DFT results

Task: estimate the r²SCAN, harmonic result for Ni₄SiB (Pm, monoclinic).
Answer: r2SCAN maximum zone-center phonon frequency without the nonanalytic correction 613 cm^-1, wavenumber of the largest imaginary mode at the r²SCAN level (written as negative, 0 if absent) -12 cm^-1, frequency of the lowest-lying optic mode at the Brillouin-zone centre (r²SCAN, imaginary taken as negative) 91 cm^-1, ω_max (r2SCAN) 680 cm^-1 and DFT (r2SCAN) frequency of the lowest-lying period-doubling lattice mode (imaginary taken as negative) -12 cm^-1

Task: estimate the r²SCAN, harmonic result for CrTiN₂ (Cmcm, orthorhombic).
Answer: r2SCAN maximum zone-center phonon frequency without the nonanalytic correction 666 cm^-1, wavenumber of the largest imaginary mode at the r²SCAN level (written as negative, 0 if absent) -111 cm^-1, frequency of the lowest-lying optic mode at the Brillouin-zone centre (r²SCAN, imaginary taken as negative) -111 cm^-1, ω_max (r2SCAN) 676 cm^-1 and DFT (r2SCAN) frequency of the lowest-lying period-doubling lattice mode (imaginary taken as negative) -57 cm^-1